DFT results

amorphous InGaZnO4, 12 O atoms (those within 4 Å of the defect) at an O vacancy holding one H (charge -1; as H on metal; the missing O was bonded to 2 Ga and 1 Zn; nearest metals Ga at 1.9 Å, Zn at 2.1 Å, Ga at 2.7 Å, Ga at 3.1 Å and Zn at 3.4 Å); r2SCAN meta-GGA (remark: not checked against measurements; a learned potential made the glass; it may ionize in a larger cell; metals trap two of the electrons, and in HSE06 such forms are almost never as stable as charge +1; without the cell's charged background, about 0.2 eV higher per unit of positive charge); mean initial-state O 1s binding-energy shift (relative to the same atoms without the defect): -0.09 eV